Sn in strained Al₃₉Ga₆In₃N₄₈ (ε = +1.5%)
functional: HSE (32% exact exchange)
energy referenced to the fully relaxed bulk binaries: 44 meV per cation

C in strained Al₄₀In₈N₄₈ (ε = +1%)
functional: HSE (32% exact exchange)
energy referenced to the fully relaxed bulk binaries: 84 meV per cation